Computed values

- a (101) superlattice of rutile TiO2 and GeO2, 3 and 1 cation planes in turn, stress-free: r2SCAN+rVV10 (remark: not checked against measurements) energy relative to 0.75 rutile TiO2 + 0.25 rutile GeO2 54.9 meV per formula unit